First-principles data

Compound & Case & Theory & Remark & Binding energy (positive if bound) relative to interstitial H 6.3 Å into the amorphous In3GaZn2O8 (Fermi level at the VBM of amorphous In3GaZn2O8) [eV] & Binding energy (positive if bound) relative to interstitial H 6.3 Å into the amorphous In3GaZn2O8 (Fermi level at mid-gap of amorphous In3GaZn2O8) [eV] & Binding energy (positive if bound) relative to interstitial H 6.3 Å into the amorphous In3GaZn2O8 (Fermi level at the CBM of amorphous In3GaZn2O8) [eV] \\
\hline
substitutional germanium (Ge_In) with additional hydrogen near the a-HfO$_{2}$/a-In$_{3}$GaZn$_{2}$O$_{8}$ heterointerface & d$_{int}$ = 3.3 Å (in a-In$_{3}$GaZn$_{2}$O$_{8}$, from interface #1) & HSE06 hybrid DFT & one site in one model; its depth differs with its charge; not checked against measurements & -0.34 & -0.34 & -0.34 \\